crystal	symmetry	theory	mean atomic volume [Å³ per atom]
LaPdBi2	P4/nmm	DFT-PBEsol	26.4
tetragonal V3Ni2	I4/mmm, No. 139	DFT-r2SCAN	12.0
monoclinic Y6P2Sb3As	Cm, No. 8	DFT-r2SCAN	26.5
orthorhombic CsRbGeCl3Br	Amm2, No. 38	DFT-r2SCAN	34.1
RbKBa4Bi2O10	C2/m	DFT-HSE06	18.8
tetragonal In2GaSb3	P-4m2, No. 115	DFT-PBEsol	32.5
trigonal FrRb2Br3	P-3m1, No. 164	DFT-r2SCAN	44.8
orthorhombic ordered W0.5Mo0.5Si0.5Ge1.5	Amm2, No. 38	SevenNet-l3i5 (machine-learned potential)	14.9
Pb4Cd3S3Se4	Cm	SevenNet-l3i5 (machine-learned potential)	26.4
cubic ScHfRuCo	F-43m, No. 216	DFT-PBEsol	15.5
monoclinic TiMo3W2PtAl	Pm, No. 6	MACE-MPA-0 (machine-learned potential)	15.7
Y5Sc3As4P4	C2/m	N12-SX	21.7